{"compound": "reaction Sc(N(CH3)2)3* + H* → Sc(N(CH3)2)2* + HN(CH3)2* on Sc/Si-terminated ScSi(010) (axes c < a < b)", "method": "rev-vdW-DF2", "remark": "the saddle is only one stage's, and another may be higher; DFT didn't follow the whole path", "Sc-N bond length in the transition state (breaking bond) [angstrom]": 3.33, "length of the forming N-H bond in the transition state [angstrom]": 1.05, "transition-state imaginary-mode wavenumber with immobile slab atoms, sign dropped [cm^-1]": 79, "Q_ads^TS (Bader, net) [e]": -0.33, "ZPVE correction to the forward barrier height [eV]": 0.17}